MnAuAl2 [P4/mmm] was studied in DFT-r2SCAN, where its absolute value of eQV_zz/h at the gold nucleus equals 47.5 MHz and its highest pure quadrupole resonance frequency of gold equals 23.8 MHz.
ZnAu₂(SO₄)₄ [Fdd2] was studied in DFT-r2SCAN, where its absolute value of eQV_zz/h at the gold nucleus equals 77.1 MHz and its highest pure quadrupole resonance frequency of gold equals 43.0 MHz.